Simulation summary

At the DFT (PBEsol) level, a neutral Ge-on-C antisite defect (site 2 of 2) in ordered Ge0.5Si4.5C (Pm) (24-atom cell) shows a N(E) within ~0.4 eV of EF of 0.104 states/eV per atom.
According to PBE+D3(BJ), Sb substituting for S (site 1 of 4) in TaW3S8 (P-6m2) (4.17% Sb) (remark: doubtful) has a N(E) within ~0.4 eV of EF of 0.291 states/eV per atom.
According to DFT (r2SCAN), a neutral Ti vacancy in titanium nitride (32-atom cell) has a N(E) within ~0.4 eV of EF of 0.412 states/eV per atom.
At the DFT (PBE) level, Sn incorporated on the Sb sublattice in skutterudite iron triantimonide (1 in 24) shows a N(E) within ~0.4 eV of EF of 0.700 states/eV per atom, a degree of spin polarisation around EF of -58.02 %, a total spin moment per cell of 6.592 μB and a maximum site-projected spin moment of 1.006 μB.
At the PBE+D3(BJ) level, Cl incorporated on the Se sublattice in ordered HfSe0.5Te1.5 (P3m1) (1 in 4) shows a N(E) within ~0.4 eV of EF of 0.465 states/eV per atom.
At the DFT (PBEsol) level, BeCd5 (R32) shows a N(E) within ~0.4 eV of EF of 0.286 states/eV per atom, an intraband plasma frequency ωp (isotropic average) of 6.897 eV, an ωp (basal plane) of 7.053 eV, an intraband plasma energy for polarisation parallel to the c axis of 6.574 eV, a direction-averaged ρλ of 12.00 10⁻¹⁶ Ω m² and an in-plane ρλ product of 11.57 10⁻¹⁶ Ω m².
According to SCAN, TiVSi4 (F222) has a N(E) within ~0.4 eV of EF of 0.337 states/eV per atom.
According to SCAN, P incorporated on the Si sublattice (site 1 of 2) in TiSi2TaC4 (P3m1) (12.5% P) has a N(E) within ~0.4 eV of EF of 0.276 states/eV per atom.
At the DFT (PBEsol) level, In incorporated on the Sn sublattice in SnGe4C (P3m1) (1 in 4) shows a N(E) within ~0.4 eV of EF of 0.199 states/eV per atom.
According to DFT (PBE), hafnium niobium nitride (HfNb5N6) (C2/m) has a N(E) within ~0.4 eV of EF of 0.370 states/eV per atom.
According to DFT (PBE), a neutral Mo-on-Se antisite defect (4-fold site) in molybdenum gallium selenide (Mo4GaSe8) (F-43m) (26-atom cell) (remark: doubtful) has a N(E) within ~0.4 eV of EF of 0.383 states/eV per atom.
According to r2SCAN+SOC, a neutral native Si interstitial in strontium silver silicide (SrAg2Si2) (I4/mmm) (25-atom cell) has a N(E) within ~0.4 eV of EF of 0.236 states/eV per atom.
According to DFT (PBEsol), Mo incorporated on the W sublattice in TiWCS (P-6m2) (1 in 8) has a N(E) within ~0.4 eV of EF of 0.439 states/eV per atom.
According to DFT (r2SCAN), Si incorporated on the Ge sublattice (next to 3 Ge and 1 Sn) in SnGe2C (R3m) (1 in 14) has a N(E) within ~0.4 eV of EF of 0.051 states/eV per atom.
At the PW91 level, niobium molybdenum sulfide (NbMoS4) (P-6m2) shows a N(E) within ~0.4 eV of EF of 0.363 states/eV per atom.
At the DFT (r2SCAN) level, a neutral Cu vacancy in a sheet of copper(II) bromide (36-atom cell) (remark: doubtful: the cells may be in different spin or electronic states, so their differences needn't come from the stated change) shows a N(E) within ~0.4 eV of EF of 0.713 states/eV per atom.
According to AM05, hafnium zirconium titanium silicide (HfZrTi2Si8) (C222) has a N(E) within ~0.4 eV of EF of 0.341 states/eV per atom.
At the PBE+D3(BJ) level, a neutral Hf vacancy (next to 6 Se) in HfSeTe (P3m1) (36-atom cell) shows a N(E) within ~0.4 eV of EF of 0.405 states/eV per atom.
At the LAK level, a neutral interstitial Cu atom in GeSi3C3Sn (P3m1) (32-atom cell) shows a N(E) within ~0.4 eV of EF of 0.118 states/eV per atom.
According to DFT (PBEsol), Mg3Ag13 intermetallic (P4mm) (remark: doubtful) has a N(E) within ~0.4 eV of EF of 0.240 states/eV per atom.
According to PBE+D3(BJ), TaWS2Se2 (P-6m2) has a N(E) within ~0.4 eV of EF of 0.362 states/eV per atom.
According to DFT (PBE), NaCdGa2 (Fm-3m) has a N(E) within ~0.4 eV of EF of 0.433 states/eV per atom, a Hill shear modulus of 6.35 GPa, an E_VRH of 17.93 GPa, a c11 of 35.92 GPa, a c12 of 33.06 GPa and a c44 of 14.99 GPa.
At the DFT (PBE) level, Ga substituting for Al (next to 8 Al and 4 Cu) in Al2Cu (Cmcm) (1 in 24) shows a N(E) within ~0.4 eV of EF of 0.331 states/eV per atom.
At the DFT (r2SCAN) level, titanium molybdenum silicide (TiMoSi2) (Pmn2_1) shows a N(E) within ~0.4 eV of EF of 0.520 states/eV per atom.